Simulation summary

When Co on Al's site in alpha-Al2O3 (space group R-3c) (charge -1, spin 3/2, about C3 symmetry, nucleus: Al with 6 O at 1.81 to 1.98 Å, 3.57 Å from the atom with the most spin, mean of 3 alike) is calculated with DD-PBE0 on HSE06 geometries, the ²⁷Al C<sub>Q</sub> is -3.85 MHz and the spin density integrated over the atom's Voronoi cell is 0.001 electrons.
When the Be<sub>Al</sub>–Zn<sub>Al</sub> center in AlN (charge +1, spin 3/2, about Cs symmetry, nucleus: Al with 4 N at 1.87 to 1.89 Å, 1.89 Å from the atom with the most spin) is calculated with r2SCAN on HSE06 geometries (remark: a lower, rearranged state exists; a state with opposed spins is lower; the ground state is unsure), the ²⁷Al C<sub>Q</sub> is 3.97 MHz and the spin density integrated over the atom's Voronoi cell is -0.004 electrons.
When the Al<sub>Ge</sub>–F<sub>O</sub> center in alpha-quartz GeO<sub>2</sub> (space group P3<sub>1</sub>21) (charge -1, spin 1/2, about C1 symmetry, nucleus: Al with 3 O at 1.72 to 1.74 Å and 1 F at 1.73 Å, part of the defect, 3.28 Å from the atom with the most spin) is calculated with PBEsol on HSE06 geometries (remark: this charge is never the stable one), the ²⁷Al C<sub>Q</sub> is 6.19 MHz and the spin density integrated over the atom's Voronoi cell is 0.004 electrons.
We ran DD-PBE0 on HSE06 geometries on the Al<sub>Hf</sub>–W<sub>Hf</sub> center in HfO<sub>4</sub>Zr (space group Pc) (polar orthorhombic phase, Hf and Zr in alternate (001) planes, charge -2, spin 3/2, about C1 symmetry, nucleus: Al with 6 O at 1.87 to 2.12 Å, part of the defect, 3.71 Å from the atom with the most spin) and found that its ²⁷Al C<sub>Q</sub> is -7.19 MHz and its spin density integrated over the atom's Voronoi cell is 0.003 electrons.
We ran HSE06 hybrid DFT on the Al<sub>Zr</sub>–C<sub>O</sub> center in m-O<sub>2</sub>Zr (charge 0, spin 1/2, on the O site with 3 Zr at a mean 2.09 Å, about C1 symmetry, nucleus: Al with 3 O at 1.78 to 1.89 Å and 1 C at 1.95 Å, part of the defect, 1.95 Å from the atom with the most spin) (remark: this charge is never the stable one) and found that its ²⁷Al C<sub>Q</sub> is -14.6 MHz, its η<sub>Q</sub> is 0.47, its spin density integrated over the atom's Voronoi cell is 0.006 electrons, its PAW-sphere s spin population of the atom is -0.004 electrons, its spin-up minus spin-down p occupation in the atom's PAW sphere is -0.001 electrons and its d-projected spin magnetization within the atom's PAW sphere is 0.003 electrons.
We ran PBEsol on HSE06 geometries on the Ag<sub>Zn</sub>–Al<sub>Zn</sub> center in OZn (charge +1, spin 1/2, about C1 symmetry, nucleus: Al with 4 O at 1.75 to 1.79 Å, part of the defect, 3.46 Å from the atom with the most spin) and found that its ²⁷Al C<sub>Q</sub> is -3.13 MHz and its spin density integrated over the atom's Voronoi cell is 0.000 electrons.
We ran HSE06 hybrid DFT on the Al<sub>Mg</sub>–H<sub>i</sub> center in MgO (charge +1, spin 1/2, about Cs symmetry, nucleus: Al with 6 O at 1.89 to 1.99 Å, part of the defect, 3.5 Å from the atom with the most spin) (remark: this charge is never the stable one) and found that its ²⁷Al C<sub>Q</sub> is -4.09 MHz, its η<sub>Q</sub> is 0.01, its spin density integrated over the atom's Voronoi cell is 0.004 electrons, its PAW-sphere s spin population of the atom is 0.001 electrons, its spin-up minus spin-down p occupation in the atom's PAW sphere is 0.001 electrons and its d-projected spin magnetization within the atom's PAW sphere is 0.001 electrons.
When the Al<sub>Si</sub>–Al<sub>Si</sub> center in 3C-CSi (3C polytype, charge -1, spin 1/2, about C2v symmetry, nucleus: Al with 4 C at 1.96 to 2.01 Å, part of the defect, 2.01 Å from the atom with the most spin, mean of 2 alike) is calculated with HSE06 hybrid DFT, the ²⁷Al C<sub>Q</sub> is 8.78 MHz, the η<sub>Q</sub> is 0.27, the spin density integrated over the atom's Voronoi cell is 0.032 electrons, the PAW-sphere s spin population of the atom is -0.003 electrons, the spin-up minus spin-down p occupation in the atom's PAW sphere is 0.018 electrons and the d-projected spin magnetization within the atom's PAW sphere is 0.011 electrons.